* BaCd2PtSi (No. 107): PET-OMAD-S (machine-learned potential) VRH shear modulus G 24.21 GPa, Hill Young's modulus E_H 64.74 GPa, elastic stiffness coefficient c11 99.33 GPa, elastic stiffness coefficient c12 31.02 GPa, elastic stiffness coefficient c13 60.87 GPa, elastic stiffness coefficient c33 104.7 GPa
* MgGePN (No. 24): PET-OMAD-S (machine-learned potential) VRH shear modulus G 38.69 GPa, Hill Young's modulus E_H 101.4 GPa, max. Γ phonon freq. (computed cell) 590.0 1/cm, mixing energy relative to MgGeP2 and MgGeN2 in the I-42d structure 180.0 meV atom⁻¹, ν_VRH 0.311, longitudinal acoustic velocity (polycrystalline average) 6.200 km s⁻¹
* Cd2Al2Se3Te2 (No. 164): PET-OMAD-S+D3(BJ) (machine-learned potential) VRH shear modulus G 19.16 GPa, Hill Young's modulus E_H 50.40 GPa, elastic stiffness coefficient c11 78.87 GPa, elastic stiffness coefficient c12 34.93 GPa, elastic stiffness coefficient c13 27.21 GPa, elastic stiffness coefficient c33 73.58 GPa
* NbCoCuAl (No. 216): PET-OMAD-S (machine-learned potential) VRH shear modulus G 43.63 GPa, Hill Young's modulus E_H 120.8 GPa, elastic stiffness coefficient c11 208.4 GPa, elastic stiffness coefficient c12 158.2 GPa, elastic stiffness coefficient c44 63.13 GPa, ν_VRH 0.385
* LaMgPtGe2 (No. 119): PET-OMat-S (machine-learned potential) VRH shear modulus G 48.33 GPa, Hill Young's modulus E_H 122.9 GPa, elastic stiffness coefficient c11 147.8 GPa, elastic stiffness coefficient c12 54.64 GPa, elastic stiffness coefficient c13 63.65 GPa, elastic stiffness coefficient c33 148.8 GPa
* Rh4Sn3Pb5 (P-43m): MACE-MPA-0 (machine-learned potential) VRH shear modulus G 20.56 GPa, Hill Young's modulus E_H 55.81 GPa, max. Γ phonon freq. (computed cell) 134.2 1/cm, mixing energy relative to RhSn2 and RhPb2 in the Fm-3m structure 23.84 meV atom⁻¹, ν_VRH 0.357, longitudinal acoustic velocity (polycrystalline average) 2.973 km s⁻¹
* NbPtAl2 (No. 123): PET-OMAD-S (machine-learned potential) VRH shear modulus G 50.90 GPa, Hill Young's modulus E_H 138.1 GPa, elastic stiffness coefficient c11 239.9 GPa, elastic stiffness coefficient c12 77.10 GPa, elastic stiffness coefficient c13 156.0 GPa, elastic stiffness coefficient c33 207.8 GPa
* ScSn3C3N (No. 6): SevenNet-0 (machine-learned potential) VRH shear modulus G 58.27 GPa, Hill Young's modulus E_H 153.7 GPa, ν_VRH 0.319, longitudinal acoustic velocity (polycrystalline average) 6.094 km s⁻¹, v_t (polycrystal) 3.143 km s⁻¹, Debye temperature derived from elastic moduli 416.9 K
* Mg3ZnAg2 (No. 123): PET-MAD-S 1.6 (machine-learned potential) VRH shear modulus G 30.05 GPa, Hill Young's modulus E_H 77.60 GPa, elastic stiffness coefficient c11 77.57 GPa, elastic stiffness coefficient c12 54.10 GPa, elastic stiffness coefficient c13 54.38 GPa, elastic stiffness coefficient c33 76.92 GPa
* CdZnPb2Bi4 (No. 82): PET-OMAD-S (machine-learned potential) VRH shear modulus G 8.86 GPa, Hill Young's modulus E_H 24.49 GPa, elastic stiffness coefficient c11 39.57 GPa, elastic stiffness coefficient c12 31.45 GPa, elastic stiffness coefficient c13 31.07 GPa, elastic stiffness coefficient c33 45.15 GPa
* In4PAs3 (No. 6): r²SCAN VRH shear modulus G 29.86 GPa, Hill Young's modulus E_H 76.82 GPa, ν_VRH 0.286, empirical Vickers hardness estimate 4.509 GPa, longitudinal acoustic velocity (polycrystalline average) 4.321 km s⁻¹
* Sn4AsI3Br2 (C2/m): PET-OMat-S (machine-learned potential) VRH shear modulus G 9.41 GPa, Hill Young's modulus E_H 23.09 GPa, max. Γ phonon freq. (computed cell) 154.6 1/cm, mixing energy relative to Sn4AsI5 and Sn4AsBr5 in the C2/m structure 0.585 meV atom⁻¹, ν_VRH 0.227, longitudinal acoustic velocity (polycrystalline average) 2.361 km s⁻¹
* WPt (No. 51): MACE-MPA-0 (machine-learned potential) VRH shear modulus G 136.3 GPa, Hill Young's modulus E_H 358.4 GPa, max. Γ phonon freq. (computed cell) 145.0 1/cm, ν_VRH 0.315, longitudinal acoustic velocity (polycrystalline average) 4.963 km s⁻¹, v_t (polycrystal) 2.581 km s⁻¹
* Hf2RhAl3 (No. 166): MACE-MPA-0 (machine-learned potential) VRH shear modulus G 79.37 GPa, Hill Young's modulus E_H 199.7 GPa, elastic stiffness coefficient c11 233.8 GPa, elastic stiffness coefficient c12 84.86 GPa, elastic stiffness coefficient c13 90.19 GPa, elastic stiffness coefficient c33 241.7 GPa
* CuAuIn4 (P4/mmm): PET-OMat-S (machine-learned potential) VRH shear modulus G 22.54 GPa, Hill Young's modulus E_H 59.27 GPa, elastic stiffness coefficient c11 82.26 GPa, elastic stiffness coefficient c12 35.05 GPa, elastic stiffness coefficient c13 40.64 GPa, elastic stiffness coefficient c33 83.27 GPa
* Ca3GeO5 (P-43m): SevenNet-l3i5 (machine-learned potential) VRH shear modulus G 24.71 GPa, Hill Young's modulus E_H 68.03 GPa, elastic stiffness coefficient c11 116.0 GPa, elastic stiffness coefficient c12 79.69 GPa, elastic stiffness coefficient c44 30.36 GPa, ν_VRH 0.377
* Fr2PI5 (No. 107): PBE0 VRH shear modulus G 3.85 GPa, Hill Young's modulus E_H 9.74 GPa, elastic stiffness coefficient c11 10.76 GPa, elastic stiffness coefficient c12 3.68 GPa, elastic stiffness coefficient c13 5.54 GPa, elastic stiffness coefficient c33 11.37 GPa
* IrCuMg4 (No. 123): PET-OMAD-S (machine-learned potential) VRH shear modulus G 28.63 GPa, Hill Young's modulus E_H 74.55 GPa, elastic stiffness coefficient c11 106.6 GPa, elastic stiffness coefficient c12 51.32 GPa, elastic stiffness coefficient c13 38.49 GPa, elastic stiffness coefficient c33 97.16 GPa
* CsRbF2 (No. 123): PET-MAD-S 1.6+D3(BJ) (machine-learned potential) VRH shear modulus G 12.38 GPa, Hill Young's modulus E_H 33.22 GPa, elastic stiffness coefficient c11 89.76 GPa, elastic stiffness coefficient c12 7.16 GPa, elastic stiffness coefficient c13 8.21 GPa, elastic stiffness coefficient c33 87.12 GPa
* Ta10AgAu (No. 12): EAM (force field) VRH shear modulus G 59.58 GPa, Hill Young's modulus E_H 160.4 GPa, max. Γ phonon freq. (computed cell) 179.9 1/cm, mixing energy relative to Ta5Au and Ta5Ag in the Cmmm structure -2.326 meV atom⁻¹, ν_VRH 0.346, longitudinal acoustic velocity (polycrystalline average) 3.969 km s⁻¹
* W2Ru3Ag3 (No. 38): PET-OMAD-S (machine-learned potential) VRH shear modulus G 85.56 GPa, Hill Young's modulus E_H 224.7 GPa, ν_VRH 0.313, longitudinal acoustic velocity (polycrystalline average) 4.777 km s⁻¹, v_t (polycrystal) 2.493 km s⁻¹, Debye temperature derived from elastic moduli 336.8 K
* CuAgSn (No. 129): PET-OMat-S (machine-learned potential) VRH shear modulus G 11.73 GPa, Hill Young's modulus E_H 33.25 GPa, elastic stiffness coefficient c11 104.0 GPa, elastic stiffness coefficient c12 43.75 GPa, elastic stiffness coefficient c13 51.35 GPa, elastic stiffness coefficient c33 106.6 GPa
* TaMo3CN (No. 44): PET-OMAD-S (machine-learned potential) VRH shear modulus G 126.3 GPa, Hill Young's modulus E_H 326.6 GPa, ν_VRH 0.293, longitudinal acoustic velocity (polycrystalline average) 6.228 km s⁻¹, v_t (polycrystal) 3.371 km s⁻¹, Debye temperature derived from elastic moduli 484.9 K
* Ag2Al2SO3 (Pc): MACE-MPA-0 (machine-learned potential) VRH shear modulus G 24.24 GPa, Hill Young's modulus E_H 65.48 GPa, max. Γ phonon freq. (computed cell) 848.3 1/cm, mixing energy relative to AgAlO2 and AgAlS2 in the Pna21 structure -3.563 meV atom⁻¹, ν_VRH 0.351, longitudinal acoustic velocity (polycrystalline average) 4.665 km s⁻¹